Simulation summary

orthorhombic PbGeSi2O8 in No. 71
functional: DFT-PBEsol
ε_s: 25.4

rhombohedral LuGaO3 in No. 155
functional: DFT-PBEsol
ε_s: 17.6

K4AuHCl2 in P2/m
functional: DFT-PBEsol
ε_s: 8.8

Sc2O3 in C2/m, on the lattice of Ga2O3
functional: DFT-PBEsol
remark: doubtful: a control may not isolate what it is meant to, or may not be quite as described
ε_s: 15.0
experiment: unstrained Sc2O3 (phase not stated): static permittivity 14 (single crystal, 298 K, 50 Hz to 50 kHz)

cubic LiTiRhPb in No. 216, fixed LiZrRhPb cell
functional: BLYP
remark: doubtful
ε_s: 55.9

orthorhombic Cd2Be2SSe3 in No. 38
functional: DFT-PBEsol
ε_s: 10.0

cubic N2H8AtCl in No. 216
functional: DFT-PBEsol
ε_s: 12.5

Be2CdHgSe4 in I-4
functional: DFT-PBEsol
ε_s: 12.3